a fit to the RPA's screening (on r2SCAN's bands) run on AgCd2GaS4 in I-42m finished: range-separation parameter of the model dielectric function = 1.24 Å⁻¹
a fit to the RPA's screening (on r2SCAN's bands) run on LaSbS3 in P21/c finished: range-separation parameter of the model dielectric function = 1.26 Å⁻¹
a fit to the RPA's screening (on r2SCAN's bands) run on SbPS4 in P-1 finished: range-separation parameter of the model dielectric function = 1.20 Å⁻¹
a fit to the RPA's screening (on r2SCAN's bands) run on CdGaSbTe in R3m finished: range-separation parameter of the model dielectric function = 1.14 Å⁻¹
a fit to the RPA's screening (on r2SCAN's bands) run on ordered Mg0.125Zn0.875Se in F-43m finished: range-separation parameter of the model dielectric function = 1.21 Å⁻¹
a fit to the RPA's screening (on r2SCAN's bands) run on CaGa2P2 in P63/mmc finished: range-separation parameter of the model dielectric function = 1.24 Å⁻¹
a fit to the RPA's screening (on r2SCAN's bands) run on YScO3 in Ibca finished: range-separation parameter of the model dielectric function = 1.39 Å⁻¹
a fit to the RPA's screening (on r2SCAN's bands) run on Pb2WO5 in C2/m finished: range-separation parameter of the model dielectric function = 1.27 Å⁻¹
a fit to the RPA's screening (on r2SCAN's bands) run on Bi2MgO4 in C2/m finished: range-separation parameter of the model dielectric function = 1.32 Å⁻¹
a fit to the RPA's screening (on r2SCAN's bands) run on Hg3ZnS4 in P-43m finished: range-separation parameter of the model dielectric function = 1.22 Å⁻¹
a fit to the RPA's screening (on r2SCAN's bands) run on Ba4Hf3O10 in I4/mmm finished: range-separation parameter of the model dielectric function = 1.41 Å⁻¹
a fit to the RPA's screening (on r2SCAN's bands) run on Pb2MoO5 in C2/m finished: range-separation parameter of the model dielectric function = 1.27 Å⁻¹
a fit to the RPA's screening (on r2SCAN's bands) run on BaGaAlSe4 in P4/nbm finished: range-separation parameter of the model dielectric function = 1.18 Å⁻¹
a fit to the RPA's screening (on r2SCAN's bands) run on layered perovskite Sr2Nb2O7 in Cmc21 finished: range-separation parameter of the model dielectric function = 1.38 Å⁻¹
a fit to the RPA's screening (on r2SCAN's bands) run on YBiTe3 in R3m finished: range-separation parameter of the model dielectric function = 1.16 Å⁻¹
a fit to the RPA's screening (on r2SCAN's bands) run on ZrSnSe4 in Imm2 finished: range-separation parameter of the model dielectric function = 1.22 Å⁻¹
a fit to the RPA's screening (on r2SCAN's bands) run on SrSi7As10 in P1 finished: range-separation parameter of the model dielectric function = 1.21 Å⁻¹
a fit to the RPA's screening (on r2SCAN's bands) run on LiSrAl3N4 in P-1 finished: range-separation parameter of the model dielectric function = 1.36 Å⁻¹
a fit to the RPA's screening (on r2SCAN's bands) run on ordered Mg0.5Zn0.5S in P-4m2 finished: range-separation parameter of the model dielectric function = 1.23 Å⁻¹
a fit to the RPA's screening (on r2SCAN's bands) run on Ag2HgSe2 in P21/c finished: range-separation parameter of the model dielectric function = 1.27 Å⁻¹
a fit to the RPA's screening (on r2SCAN's bands) run on CaLa4Si3O13 in P63 finished: range-separation parameter of the model dielectric function = 1.40 Å⁻¹
a fit to the RPA's screening (on r2SCAN's bands) run on Ba3La4O9 in Cc finished: range-separation parameter of the model dielectric function = 1.37 Å⁻¹
a fit to the RPA's screening (on r2SCAN's bands) run on PN5S3F2 in R3m finished: range-separation parameter of the model dielectric function = 1.30 Å⁻¹
a fit to the RPA's screening (on r2SCAN's bands) run on Sr3MgSi2O8 in C2/c finished: range-separation parameter of the model dielectric function = 1.43 Å⁻¹
a fit to the RPA's screening (on r2SCAN's bands) run on Sn3WO6 in C2/c finished: range-separation parameter of the model dielectric function = 1.24 Å⁻¹
a fit to the RPA's screening (on r2SCAN's bands) run on Tl2ZrTe3 in P21/m finished: range-separation parameter of the model dielectric function = 1.16 Å⁻¹
a fit to the RPA's screening (on r2SCAN's bands) run on InSeS in P21/c finished: range-separation parameter of the model dielectric function = 1.20 Å⁻¹
a fit to the RPA's screening (on r2SCAN's bands) run on stannite-type Ag2ZnSnS4 finished: range-separation parameter of the model dielectric function = 1.25 Å⁻¹
a fit to the RPA's screening (on r2SCAN's bands) run on In3AsSe6 in P-1 finished: range-separation parameter of the model dielectric function = 1.17 Å⁻¹
a fit to the RPA's screening (on r2SCAN's bands) run on BaSrHfSnO6 in F-43m finished: range-separation parameter of the model dielectric function = 1.44 Å⁻¹
a fit to the RPA's screening (on r2SCAN's bands) run on InSbSe in Pnma finished: range-separation parameter of the model dielectric function = 1.17 Å⁻¹
a fit to the RPA's screening (on r2SCAN's bands) run on β-CsBiS2 in P21/c finished: range-separation parameter of the model dielectric function = 1.16 Å⁻¹